Crystal & Method & Remark & Result \\
\hline
amorphous Sb22Se63S15 & r2SCAN+rVV10 & a learned potential made the glass & density (d) 4.535 g cm⁻³; Young's modulus of elasticity 16.5 GPa; formation energy per atom -0.0434 eV/atom \\
amorphous yttrium silicon aluminum oxynitride (Si/(Y+Si+Al) = 0.38, Al/(Y+Si+Al) = 0.07, N/(N+O) = 0.11) & r2SCAN+rVV10 & a learned potential made the glass & density (d) 4.130 g cm⁻³; Young's modulus of elasticity 100 GPa; mean cationic coordination number ⟨CN⟩ 5.35; mean nearest-neighbour bond distance 2.102 Å; formation energy per atom -3.27 eV/atom \\